{"formula": "triclinic BaRh2SiS6", "sg": "P1, triclinic", "xc": "r²SCAN", "total magnetic moment per atom [μB/atom]": 0.0}
{"formula": "tetragonal Ti4FeCoPd3Sn4", "sg": "P42mc, tetragonal", "xc": "r²SCAN", "remark": "the magnetic order is undecided", "total magnetic moment per atom [μB/atom]": 0.2}
{"formula": "monoclinic LaTh2Sb3Te", "sg": "Cc, monoclinic", "xc": "r2SCAN+rVV10", "total magnetic moment per atom [μB/atom]": 0.0}
{"formula": "orthorhombic barium calcium palladium oxide BaCaPd2O5", "sg": "P21212, orthorhombic", "xc": "r²SCAN", "total magnetic moment per atom [μB/atom]": 0.0}